Sn3Ag2Ba3 (Cmcm), 119Sn Mössbauer spectrum; r2SCAN meta-GGA; average isomer shift relative to CaSnO3 or SnO2 2.02 mm/s
Zr5Sb3N (P6_3/mcm); r2SCAN meta-GGA; electronic density of states N(EF) with SO coupling 0.63 per eV per atom
MnAg3Br2F6 (C2/m); r2SCAN+U; ρλ product along the least favorable axis 101 ×10⁻¹⁶ Ω m²; transport spin polarization Pt 42 %
IrSr2P (Amm2); r2SCAN+rVV10; electronic density of states N(EF) with SO coupling 0.29 per eV per atom
TiMn2Pt3 (Cmmm); r2SCAN meta-GGA; net magnetization 0.2 μB/atom
SiO2 (silicon(IV) oxide) (Fd-3m); r2SCAN + spin-orbit coupling; energy separation of the spin-split valence bands 0.00 meV; spin-splitting parameter α of the valence band 0.00 eV Å; conduction-band spin splitting Δc 0.00 meV; linear spin-splitting coefficient of the conduction band 0.00 eV Å
Sn2PdMgBa (P4/nmm); r2SCAN meta-GGA (remark: metallic, and in good metals electrons carry most of the heat); B/G 1.85; longitudinal sound velocity vL 3.92 km/s; transverse wave speed cT 2.20 km/s; average speed of sound 2.44 km/s; Debye temp. 244 K; κL,min 0.52 W/m·K
NiVZr (Amm2); r2SCAN meta-GGA; ΔEf -0.2 eV/atom
TiTaSi (Fddd); r2SCAN meta-GGA; interband imaginary permittivity ε″ at 3 eV 16; interband imaginary permittivity ε″ at 5 eV 9.4
Rb2Sn2SbP (P3m1); HSE06 hybrid DFT; calculated band gap 0.6 eV
Mg2Ir3Si (R-3m); r2SCAN meta-GGA; bulk modulus B 192 GPa
Pt2Mg5Ba (Immm); r2SCAN meta-GGA; single-crystal elastic constant C44 17.9 GPa; single-crystal elastic constant C55 20.7 GPa; single-crystal elastic constant C66 33.8 GPa